First-principles data

- SrBi (space group Cmcm): r²SCAN density of states within about 0.2 eV of the Fermi level 0.720 states/eV per atom, mean Fermi velocity 4.310 10⁵ m/s
- TiPbSe2Te2, sheet, on the lattice of TiSnSe2Te2: r²SCAN density of states within about 0.2 eV of the Fermi level 0.406 states/eV per atom
- SnTiS₃Se, 2D sheet: LDA density of states within about 0.2 eV of the Fermi level 0.190 states/eV per atom
- ReTiSe₄ (space group P-6m2), at 1 GPa: LDA density of states within about 0.2 eV of the Fermi level 0.770 states/eV per atom, largest spin moment on one atom 0.000 μB
- AsNbS₄ (space group Cm): r²SCAN density of states within about 0.2 eV of the Fermi level 0.083 states/eV per atom
- InCuPd (space group P3m1), on the lattice of NiCuIn: LDA density of states within about 0.2 eV of the Fermi level 0.318 states/eV per atom
- In₂ScYN₄ (space group P4/mmm): LDA density of states within about 0.2 eV of the Fermi level 0.014 states/eV per atom
- Ti₂CS₂ (space group I4/mmm), +2.25% shear strain between [110] and [001]: LDA density of states within about 0.2 eV of the Fermi level 0.330 states/eV per atom
- Tl₂Ga₂SbBi₃ (space group Pm): WC density of states within about 0.2 eV of the Fermi level 0.481 states/eV per atom
- Ni₃Pt₂Fe₃ (space group Pmmm), -0.5% biaxial strain in the (010) plane: PBEsol density of states within about 0.2 eV of the Fermi level 0.716 states/eV per atom, spin polarisation near the Fermi level -40.49 %, largest spin moment on one atom 2.837 μB, energy relative to the unstrained cell 0.602 meV/atom, mean in-plane stress, positive in tension -1.582 GPa
- Al2TeSe (space group P4/mmm): PBEsol (remark: doubtful) density of states within about 0.2 eV of the Fermi level 0.495 states/eV per atom, mean Fermi velocity 7.875 10⁵ m/s
- AlCu₂Co₂ (space group Imm2): r²SCAN density of states within about 0.2 eV of the Fermi level 0.555 states/eV per atom, spin polarisation near the Fermi level -49.12 %, largest spin moment on one atom 1.810 μB
- Al₄LiPd (space group R-3m), at 7.5 GPa: SCAN density of states within about 0.2 eV of the Fermi level 0.332 states/eV per atom
- Ba2SbTaO6 (space group P4/mmm): SCAN density of states within about 0.2 eV of the Fermi level 0.109 states/eV per atom
- SnWSe4 (space group P2/m): vdW-DF density of states within about 0.2 eV of the Fermi level 0.341 states/eV per atom
- NbSSe, 2D sheet: LDA density of states within about 0.2 eV of the Fermi level 0.888 states/eV per atom
- NiCo₅ (space group P2/m), +0.75% biaxial strain in the (001) plane: PBEsol density of states within about 0.2 eV of the Fermi level 1.108 states/eV per atom, spin polarisation near the Fermi level -72.92 %, largest spin moment on one atom 1.662 μB, energy relative to the unstrained cell 1.747 meV/atom, mean in-plane stress, positive in tension 3.756 GPa
- RbKRhF6 (space group F-43m), -0.75% uniaxial strain along [001]: PBEsol density of states within about 0.2 eV of the Fermi level 0.800 states/eV per atom, spin polarisation near the Fermi level -99.37 %, largest spin moment on one atom 0.684 μB
- Mg5LaY4 (space group P4/mmm), -1% uniaxial strain along [100]: PBEsol density of states within about 0.2 eV of the Fermi level 1.220 states/eV per atom
- Zr₃CN (space group R-3), +1.6% uniaxial strain along [0001], other dimensions held: PBEsol density of states within about 0.2 eV of the Fermi level 0.720 states/eV per atom, energy relative to the unstrained cell 3.950 meV/atom, uniaxial stress, positive in tension 5.405 GPa
- HgSnSeTe (space group R3m): rev-vdW-DF2 density of states within about 0.2 eV of the Fermi level 0.416 states/eV per atom, mean Fermi velocity 7.455 10⁵ m/s
- MgMo4Al (space group C2/m), +2.4% biaxial strain in the (001) plane: PBEsol density of states within about 0.2 eV of the Fermi level 0.760 states/eV per atom, energy relative to the unstrained cell 12.72 meV/atom, mean in-plane stress, positive in tension 5.445 GPa
- palladium: PBEsol density of states within about 0.2 eV of the Fermi level 2.126 states/eV per atom, mean Fermi velocity 2.942 10⁵ m/s, shear modulus (Hill average) 53.15 GPa, Young's modulus (Hill average) 146.7 GPa, elastic constant C11 245.1 GPa, elastic constant C12 183.5 GPa [measured: shear modulus 43 GPa (polycrystal, 298 K, coarse-grained, ultrasonic), Young's modulus 124 GPa (298 K), C11 227.1 GPa (cubic, single crystal), C12 175.2 GPa (280 K)]
- Ni₄SiGe (space group P-6m2): WC density of states within about 0.2 eV of the Fermi level 0.583 states/eV per atom
- full-Heusler GaMnCo₂: LDA (VWN) density of states within about 0.2 eV of the Fermi level 0.604 states/eV per atom, mean Fermi velocity 1.853 10⁵ m/s, spin polarisation near the Fermi level 72.73 %, largest spin moment on one atom 2.654 μB [measured: ordered moment 3 μB (L21, for Mn)]
- L12 Zn₃Ti (space group Pm-3m): LDA density of states within about 0.2 eV of the Fermi level 0.756 states/eV per atom, mean Fermi velocity 3.709 10⁵ m/s, shear modulus (Hill average) 53.67 GPa, Young's modulus (Hill average) 141.3 GPa, elastic constant C11 161.3 GPa, elastic constant C12 111.9 GPa
- CrTiNbN3 (space group P3m1): PBEsol density of states within about 0.2 eV of the Fermi level 0.404 states/eV per atom, spin polarisation near the Fermi level -6.92 %, largest spin moment on one atom 2.222 μB
- In₅RhSm (space group P4/mmm): PBEsol density of states within about 0.2 eV of the Fermi level 1.694 states/eV per atom, spin polarisation near the Fermi level 80.21 %, largest spin moment on one atom 5.416 μB
- NiCo₂Si₆ (space group I4/mmm), -2% uniaxial strain along [110]: PBE density of states within about 0.2 eV of the Fermi level 0.257 states/eV per atom, energy relative to the unstrained cell 2.293 meV/atom, uniaxial stress, positive in tension -2.732 GPa
- NiPdSi₂ (space group Pmn2₁), +1.8% shear strain between [001] and [100]: r²SCAN density of states within about 0.2 eV of the Fermi level 0.291 states/eV per atom
- GaRuBi₂O₆ (space group P4/mmm), at 8 GPa: PBE density of states within about 0.2 eV of the Fermi level 0.343 states/eV per atom, spin polarisation near the Fermi level -16.25 %, largest spin moment on one atom 0.558 μB
- osmium (space group P6₃/mmc), +2% uniaxial strain along [11-20], other dimensions held: PBEsol density of states within about 0.2 eV of the Fermi level 0.588 states/eV per atom, mean Fermi velocity 7.780 10⁵ m/s, energy relative to the unstrained cell 12.74 meV/atom, uniaxial stress, positive in tension 14.34 GPa